First-principles data

CuBC4N4 in P-43m, No. 215
functional: r²SCAN
quadrupole coupling size (N): 3.25 MHz
highest NQR line (N): 2.44 MHz

CeThPt6 in P4/mmm, No. 123
functional: r²SCAN
plasma frequency: 2.98 eV
rms Fermi velocity: 2.69 ×10⁵ m/s
resistivity times mean free path: 33.3 ×10⁻¹⁶ Ω m²
lowest plasma frequency: 2.85 eV
highest plasma frequency: 3.05 eV
resistivity times mean free path along best axis: 29.7 ×10⁻¹⁶ Ω m²

MgCr2Se4 in Fd-3m, No. 227
functional: r2SCAN+SOC
orbital moments (spins along a, Cr): -0.003 μB
orbital moments (spins along a, Se): 0.003 μB

Pd2As in Cmc2_1, No. 36
functional: r²SCAN
mean Bader charge (Pd): -0.06 e
mean Bader charge (As): 0.12 e

CsAu5Ga9 in P63/mmc
functional: r²SCAN
mean Bader basin volume (Cs): 35.5 Å³
mean Bader basin volume (Au): 25.5 Å³
mean Bader basin volume (Ga): 16.6 Å³

Y8CuAl2 in C2/m, No. 12
functional: r²SCAN
plasma frequency: 1.69 eV
rms Fermi velocity: 1.88 ×10⁵ m/s
resistivity times mean free path: 35.5 ×10⁻¹⁶ Ω m²
lowest plasma frequency: 1.43 eV
highest plasma frequency: 1.87 eV
resistivity times mean free path along best axis: 29.7 ×10⁻¹⁶ Ω m²

rock salt HfC
functional: r²SCAN
mean Bader charge (Hf): 2.07 e
mean Bader charge (C): -2.07 e

ZrFe2BC in Cmcm
functional: r²SCAN
field gradient Vzz (B): 0.83 ×10²¹ V/m²
field gradient's asymmetry (B): 0.07
quadrupole coupling size (B): 0.811 MHz
highest NQR line (B): 0.406 MHz
field gradient Vzz (C): -1.14 ×10²¹ V/m²
field gradient's asymmetry (C): 0.79